First-principles data

crystal; space group; system; functional; average outward displacement of the defect's nearest neighbors [Å]; maximum atomic displacement in the host lattice [Å]
PtCu3Al8; C222; neutral Al vacancy (next to 11 Al, 2 Cu and 2 Pt), 36-atom cell; PBEsol; -0.021; 0.115
ordered AlAs₀.₇₅Sb₀.₂₅; #38; neutral missing Al atom (VAl) (next to 4 As), 32-atom cell; PBE; -0.103; 0.117